cubic zinc-blende AlN with 8.33% of the cations substituted by Zn and 8.33% by Sn (fully relaxed, single Al40Zn4Sn4N48 SQS) was studied in r2SCAN+rVV10, where its effective coordination number (ECN) of Al equals 4.0, its average bond distance of Al to its bonded neighbors equals 1.894 Å, its effective coordination number (ECN) of Sn equals 4.0, its average bond distance of Sn to its bonded neighbors equals 2.044 Å, its effective coordination number (ECN) of Zn equals 4.0 and its average bond distance of Zn to its bonded neighbors equals 2.027 Å.
Within r2SCAN+rVV10, tetragonal P42/nmc ZrO2 with Al substituting 12.5% of the cation sites and charge-compensating vacancies on 3.12% of the O sites (epitaxially strained to the (111) plane of the polar phase at +2% biaxial strain, in its own lowest-energy orientation, single Zr28Al4O62 SQS) (remark: the tetragonal cell is distorted, and is tetragonal only on average) is found to have an effective coordination number (ECN) of Al of 4.4, an average bond distance of Al to its bonded neighbors of 1.838 Å, an effective coordination number (ECN) of Zr of 6.4, an average bond distance of Zr to its bonded neighbors of 2.145 Å, an effective coordination number (ECN) of O of 3.0 and an average bond distance of O to its bonded neighbors of 2.091 Å.
layered hexagonal phase of AlN containing calcium at 16.7% and titanium at 16.7% of the cation sites, constrained to stay flat (lattice-matched in plane to wurtzite (0001), biaxially strained by +1%, one SQS supercell (Al32Ca8Ti8N48)) was studied in r2SCAN+rVV10, where its effective coordination number (ECN) of Al equals 3.6, its average bond distance of Al to its bonded neighbors equals 1.874 Å, its effective coordination number (ECN) of Ca equals 4.7, its average bond distance of Ca to its bonded neighbors equals 2.201 Å, its effective coordination number (ECN) of Ti equals 3.9 and its average bond distance of Ti to its bonded neighbors equals 1.925 Å.
rocksalt Al0.67Sc0.33N co-doped with 2.08% Si on the cation sublattice and 2.08% C on the anion sublattice (fully relaxed, single Al31Sc16SiCN47 SQS) was studied in r2SCAN+rVV10, where its effective coordination number (ECN) of Al equals 5.8, its average bond distance of Al to its bonded neighbors equals 2.067 Å, its effective coordination number (ECN) of Sc equals 5.9, its average bond distance of Sc to its bonded neighbors equals 2.163 Å, its effective coordination number (ECN) of Si equals 5.3 and its average bond distance of Si to its bonded neighbors equals 1.969 Å.
Within r2SCAN+rVV10, cubic zinc-blende AlN with 12.5% of the cations substituted by Ga and 12.5% by Lu (fully relaxed, single Al36Ga6Lu6N48 SQS) is found to have an effective coordination number (ECN) of Al of 4.0, an average bond distance of Al to its bonded neighbors of 1.902 Å, an effective coordination number (ECN) of Lu of 4.0, an average bond distance of Lu to its bonded neighbors of 2.138 Å, an effective coordination number (ECN) of Ga of 4.0 and an average bond distance of Ga to its bonded neighbors of 1.959 Å.
layered hexagonal (held flat) AlN with Mg on 16.7% of the cation sites and Si on 16.7% of the cation sites (clamped to the wurtzite phase's (0001) plane at -3% biaxial strain, one quasi-random Al32Mg8Si8N48 cell) was studied in r2SCAN+rVV10, where its effective coordination number (ECN) of Al equals 3.3, its average bond distance of Al to its bonded neighbors equals 1.778 Å, its effective coordination number (ECN) of Mg equals 3.5, its average bond distance of Mg to its bonded neighbors equals 1.918 Å, its effective coordination number (ECN) of Si equals 3.3 and its average bond distance of Si to its bonded neighbors equals 1.673 Å.
layered hexagonal phase of AlN containing calcium at 16.7% and zirconium at 16.7% of the cation sites, constrained to stay flat (lattice-matched in plane to wurtzite (0001), biaxially strained by 0%, one SQS supercell (Al32Ca8Zr8N48)) was studied in r2SCAN+rVV10, where its effective coordination number (ECN) of Al equals 3.4, its average bond distance of Al to its bonded neighbors equals 1.857 Å, its effective coordination number (ECN) of Ca equals 4.4, its average bond distance of Ca to its bonded neighbors equals 2.213 Å, its effective coordination number (ECN) of Zr equals 4.2 and its average bond distance of Zr to its bonded neighbors equals 2.059 Å.
Hf0.5Zr0.5O2:Al,Cl (Pbcn, Al cation fraction 6.25%, Cl anion fraction 3.12%) (fully relaxed, single Hf15Zr15Al2O62Cl2 SQS) was studied in r2SCAN+rVV10, where its effective coordination number (ECN) of Al equals 5.1, its average bond distance of Al to its bonded neighbors equals 1.909 Å, its effective coordination number (ECN) of Hf equals 5.7, its average bond distance of Hf to its bonded neighbors equals 2.082 Å, its effective coordination number (ECN) of Zr equals 5.6 and its average bond distance of Zr to its bonded neighbors equals 2.096 Å.